Computed values

With DFT-PBE, we obtain for a neutral carbon vacancy defect in Zr2Hf2CN3 in #166 (32-atom supercell, elemental reference states) an E_form of 1.65 eV.